Calculated properties

With DFT-LDA, we obtain for the (110) surface of AlN (P42/mnm) (13.1 Å film) (remark: doubtful: it includes the strain energy of another functional's geometry) a surface energy of 2.62 J/m2.
With MACE-MPA-0 (machine-learned potential), we obtain for the (001) surface of YFe4Sn6 (I-42m) (9.4 Å film) a surface energy of 0.84 J/m2.
Calculations on the (11-20) facet of Ba₂PtNi (R3m, #160) (8.6 Å thick film) with optPBE-vdW (remark: doubtful: it includes the strain energy of another functional's geometry) yield a surface energy of 0.65 J/m2.
Calculations on the (1 0 1) facet of Ti₄Ru₅Al (P4/mmm, #123) (6.0 Å thick film) with HSE06 hybrid DFT (remark: doubtful: it includes the strain energy of another functional's geometry) yield a surface energy of 3.17 J/m2.
Calculations on the (1 0 0) facet of FePtCu (Imm2, #44) (4.0 Å thick film) with AM05 (remark: doubtful: it includes the strain energy of another functional's geometry) yield a surface energy of 2.60 J/m2.
Calculations on the (10-10) facet of Cu₃Sn (P6₃/mmc, #194) (9.5 Å thick film) with r2SCAN meta-GGA yield a surface energy of 0.95 J/m2.
Calculations on the (010) surface of Mo2C (Pnnm) (10.4 Å film) with HISS (remark: doubtful: it includes the strain energy of another functional's geometry) yield a surface energy of 3.36 J/m2.
Calculations on the (1 1 1) facet of Ba₂Sr₆Au (Fm-3m, #225) (21.1 Å thick film) with GGA-PBEsol yield a surface energy of 0.34 J/m2.
Calculations on the (1 0 0) facet of In₄AlP₅ (I-4m2, #119) (8.2 Å thick film) with HSEsol (remark: doubtful: it includes the strain energy of another functional's geometry) yield a surface energy of 0.79 J/m2.
Calculations on the (101) surface of Ta5Cu4Ge4 (I4/m) (3.4 Å film) with GGA-PBEsol yield a surface energy of 2.35 J/m2.
Calculations on the (110) surface of YIrGe (Pnma) (5.4 Å film) with MACE-MPA-0 (machine-learned potential) yield a surface energy of 1.55 J/m2.
Calculations on the (1 0 0) facet of ScIn₂AlN₄ (I-4, #82) (9.6 Å thick film) with PET-OMat-S (machine-learned potential) yield a surface energy of 2.57 J/m2.
Calculations on the (11-20) facet of BaLaNO (R3m, #160) (11.3 Å thick film) with r2SCAN meta-GGA yield a surface energy of 0.85 J/m2.
With r2SCAN meta-GGA, we obtain for the (1 0 1) facet of NiAlNO (P4/nmm, #129) (12.5 Å thick film) a surface energy of 0.77 J/m2.
With r2SCAN+rVV10, we obtain for the (10-10) facet of Ti₂ZnAl₃ (P6₃/mmc, #194) (8.9 Å thick film) a surface energy of 1.95 J/m2.
With WC, we obtain for the (1 1 1) facet of Pd₆Zn₂B (Fm-3m, #225) (18.3 Å thick film) (remark: doubtful: it includes the strain energy of another functional's geometry) a surface energy of 1.60 J/m2.
With DFT-LDA, we obtain for the (11-20) facet of Hf₂ZrNbN₃ (R3m, #160) (7.9 Å thick film) (remark: doubtful: it includes the strain energy of another functional's geometry) a surface energy of 2.74 J/m2.
Calculations on the (1 0 0) facet of CaPdMnGe₂ (I-4m2, #119) (4.1 Å thick film) with r2SCAN+rVV10 (remark: doubtful: it includes the strain energy of another functional's geometry) yield a surface energy of 1.29 J/m2.
With GGA-PBEsol, we obtain for the (110) surface of Ta3In (P4/mmm) (7.2 Å film) a surface energy of 2.16 J/m2.
With r2SCAN meta-GGA, we obtain for the (1 0 0) facet of Hf₅NbIn₂ (I4/mmm, #139) (4.3 Å thick film) a surface energy of 1.62 J/m2.
Calculations on the (10-10) facet of CaMgSc₂Zn₄ (R-3m, #166) (5.4 Å thick film) with HSE06 hybrid DFT (remark: doubtful: it includes the strain energy of another functional's geometry) yield a surface energy of 0.91 J/m2.
With HSE06 hybrid DFT, we obtain for the (1 0 0) facet of RbAgInCl₆ (C2, #5) (6.9 Å thick film) (remark: doubtful: it includes the strain energy of another functional's geometry) a surface energy of 0.09 J/m2.
With HSE06 hybrid DFT, we obtain for the (11-20) facet of hafnium indium carbide (R3m, #160) (4.9 Å thick film) (remark: doubtful: it includes the strain energy of another functional's geometry) a surface energy of 2.31 J/m2.
With r2SCAN+SOC, we obtain for the (010) surface of VMo3 (Immm) (10.9 Å film) a surface energy of 3.06 J/m2.
With GGA-PBEsol, we obtain for the (1 0 0) facet of Nb₂MoGa₂ (P4/mbm, #127) (13.5 Å thick film) a surface energy of 2.63 J/m2.
Calculations on the (001) surface of V2Mo5 (C2/m) (13.6 Å film) with PET-OMAD-S (machine-learned potential) yield a surface energy of 3.42 J/m2.
Calculations on the (10-11) facet of Mg₃Zr₂ (R-3m, #166) (11.0 Å thick film) with GGA-PBEsol yield a surface energy of 1.17 J/m2.
With DFT-LDA, we obtain for the (1 0 0) facet of CdC₄N₂H₄Cl₂ (C2/m, #12) (11.5 Å thick film) (remark: doubtful: it includes the strain energy of another functional's geometry) a surface energy of 0.17 J/m2.
Calculations on the (010) surface of CsInBr3 (P-1) (7.5 Å film) with PET-OMAD-S (machine-learned potential) yield a surface energy of 0.11 J/m2.
With GGA-PBEsol, we obtain for the (001) surface of Rb2PdN2O4Cl2 (Cmce) (11.6 Å film) a surface energy of 0.07 J/m2.
Calculations on the (1 1 0) facet of Ta₂MoGa (P4/mmm, #123) (4.7 Å thick film) with rMS-RPBEl (remark: doubtful: it includes the strain energy of another functional's geometry) yield a surface energy of 2.00 J/m2.
Calculations on the (1 0 0) facet of CsRb₄Br₅ (Immm, #71) (9.8 Å thick film) with vdW-DF-cx (remark: doubtful: it includes the strain energy of another functional's geometry) yield a surface energy of 0.27 J/m2.